{"compound": "ThFe4Co", "space_group": "P-6m2, No. 187", "system": "(11-20) surface", "method": "DFT-r2SCAN", "WF [eV]": 3.81}
{"compound": "WSi", "space_group": "P4/nmm, No. 129", "system": "(103) surface", "method": "DFT-r2SCAN", "WF [eV]": 4.50}
{"compound": "B2 CoGa", "space_group": "Pm-3m", "system": "(221) surface", "method": "DFT-r2SCAN", "WF [eV]": 4.60}
{"compound": "Y12Ni6Pb", "space_group": "Im-3, No. 204", "system": "(100) surface", "method": "DFT-r2SCAN", "WF [eV]": 3.11}
{"compound": "La3SiTe2", "space_group": "Fddd, No. 70", "system": "(010) surface", "method": "r²SCAN+rVV10", "WF [eV]": 3.08}
{"compound": "ZnSiBi2", "space_group": "I-42d, No. 122", "system": "(110) surface", "method": "r²SCAN+rVV10", "WF [eV]": 4.35}
{"compound": "V8MoTc2", "space_group": "C2/m", "system": "(112) surface", "method": "DFT-r2SCAN", "WF [eV]": 4.76}
{"compound": "HfTi2C3", "space_group": "Immm", "system": "(103) surface", "method": "DFT-r2SCAN", "WF [eV]": 4.39}
{"compound": "Hf2NbAl", "space_group": "Fm-3m", "system": "(310) surface", "method": "DFT-r2SCAN", "WF [eV]": 3.74}
{"compound": "Ni4GeB", "space_group": "P21/m", "system": "(110) surface, no spin", "method": "DFT-r2SCAN", "WF [eV]": 4.86}
{"compound": "Y5AlSe4", "space_group": "I4/m, No. 87", "system": "(310) surface", "method": "DFT-r2SCAN", "WF [eV]": 3.05}
{"compound": "Hf3V2Ga6", "space_group": "Pmmn, No. 59", "system": "(001) surface", "method": "DFT-r2SCAN", "WF [eV]": 4.21}
{"compound": "C38-type manganese aluminum germanide", "system": "(111) surface", "method": "DFT-r2SCAN", "WF [eV]": 4.45}
{"compound": "TiTaSi", "space_group": "Fddd", "system": "(012) surface", "method": "DFT-r2SCAN", "WF [eV]": 4.09}
{"compound": "FeCo2B", "space_group": "Pnma", "system": "(011) surface", "method": "DFT-r2SCAN", "WF [eV]": 4.45}
{"compound": "Li3V2Sb4", "space_group": "P6_3/mmc, No. 194", "system": "(10-10) surface", "method": "DFT-PBEsol", "WF [eV]": 2.99}
{"compound": "Li3SrPd", "space_group": "I4mm, No. 107", "system": "(110) surface", "method": "DFT-r2SCAN", "WF [eV]": 2.70}
{"compound": "YCoNi", "space_group": "Imma, No. 74", "system": "(011) surface", "method": "DFT-r2SCAN", "WF [eV]": 2.93}
{"compound": "ScFe2Si2", "space_group": "I4/mmm", "system": "(103) surface", "method": "DFT-r2SCAN", "WF [eV]": 4.14}
{"compound": "PtIn", "space_group": "C2/m, No. 12", "system": "(31-3) surface", "method": "DFT-r2SCAN", "WF [eV]": 4.58}
{"compound": "Y2Ir2Si", "space_group": "C2/c", "system": "(11-1) surface", "method": "DFT-r2SCAN", "WF [eV]": 3.27}
{"compound": "Fe6Al2B", "space_group": "Fm-3m", "system": "(110) surface", "method": "DFT-r2SCAN", "WF [eV]": 4.41}
{"compound": "D022 VPt3", "system": "(114) surface", "method": "DFT-r2SCAN", "WF [eV]": 4.97}
{"compound": "Ta4GaC3", "space_group": "P6_3/mmc, No. 194", "system": "(10-10) surface", "method": "DFT-r2SCAN", "WF [eV]": 3.74}
{"compound": "Ti4Ni4Ge7", "space_group": "I4/mmm, No. 139", "system": "(411) surface, no spin", "method": "DFT-r2SCAN", "WF [eV]": 4.66}
{"compound": "YCo3GeB", "space_group": "P6/mmm, No. 191", "system": "(10-12) surface", "method": "DFT-r2SCAN", "WF [eV]": 4.30}
{"compound": "Zr4MnCu", "space_group": "I422, No. 97", "system": "(111) surface", "method": "DFT-r2SCAN", "WF [eV]": 3.61}
{"compound": "D022 tantalum trialuminide", "system": "(112) surface", "method": "DFT-r2SCAN", "WF [eV]": 4.37, "lab value": "TaAl3 (phase not stated): work function = 3 eV (1500 K, approximate)"}
{"compound": "Fe3Ni8", "space_group": "C2/m, No. 12", "system": "(31-2) surface", "method": "DFT-r2SCAN", "WF [eV]": 4.98}
{"compound": "Sc3AsTe3", "space_group": "P2_1/m, No. 11", "system": "(100) surface", "method": "r²SCAN+rVV10", "WF [eV]": 5.20}
{"compound": "ZrTiC", "space_group": "C2/m, No. 12", "system": "(201) surface", "method": "DFT-r2SCAN", "WF [eV]": 3.63}
{"compound": "YTh2Si2", "space_group": "P4/mbm", "system": "(211) surface", "method": "DFT-r2SCAN", "WF [eV]": 3.19}